HSE12s run on (110) tetragonal MnFe₃Ni₂ surface (space group P4mm), 6.0 Å thick film finished: net magnetic moment μ = 2.62 Bohr magnetons per atom
AM05 run on tetragonal Ag₂Co₆CuIrAl₆ (space group I4mm) finished: net magnetic moment μ = 0.50 Bohr magnetons per atom
DFT-PBEsol run on (010) monoclinic FePd₂Ni₆ surface (space group C2/m), 5.3 Å thick film finished: net magnetic moment μ = 0.88 Bohr magnetons per atom
DFT-HSE06 run on tetragonal SrCaCu₂Cl₈ (space group I422) finished: net magnetic moment μ = 0.17 Bohr magnetons per atom